Calculated properties

FeCrB8 [P2/m] | rSCAN | electronic DOS in a window of about ±0.2 eV centered on the Fermi energy: 0.114 states/eV per atom
V4C2AsCl [P-6m2] | GGA-PBEsol | electronic DOS in a window of about ±0.2 eV centered on the Fermi energy: 0.845 states/eV per atom
Co4ScSi [P-6m2] | r²SCAN | electronic DOS in a window of about ±0.2 eV centered on the Fermi energy: 0.655 states/eV per atom | spin polarization near the Fermi level: -36.59 % | highest spin moment of any atom: 1.768 μ_B
TaSi2 [P6222], on the lattice of TaGe2 | RPBE | electronic DOS in a window of about ±0.2 eV centered on the Fermi energy: 0.398 states/eV per atom